formula & space group & case & method & surface energy γ [J/m^2] \\
\hline
Hf2N2Po & P21/m & (100) surface & r2SCAN+rVV10 & 0.9 \\
PbTlI₃ & Cmcm & (001) surface plane & r2SCAN+rVV10 & 0.2 \\
Ni₂HfSi₂ & I4/mmm & (114) surface plane, NSP calculation & DFT-r2SCAN & 2.1 \\
Al₂Ba & Fd-3m & (111) surface plane & DFT-PBE & 0.5 \\
PtNiY₂ & Fm-3m & (110) surface plane, NSP calculation & DFT-r2SCAN & 1.1 \\
PdBaLiGe & P2₁/m & (10-1) surface plane & DFT-PBE & 0.5 \\
GaTeCl & Pnnm & (010) surface plane & r2SCAN+rVV10 & 0.1 \\
AcRhN & P42/mmc & (102) surface & DFT-r2SCAN & 1.3 \\
PtCaGe & Pnma & (201) surface plane & DFT-r2SCAN & 1.0 \\
Pa3Te & Pm-3m & (111) surface & DFT-PBE & 1.2 \\
LiPaO3 & I41/amd & (001) surface & r2SCAN+rVV10 & 0.5 \\
marcasite-type RuSb2 & Pnnm & (101) surface & r2SCAN+rVV10 & 1.4 \\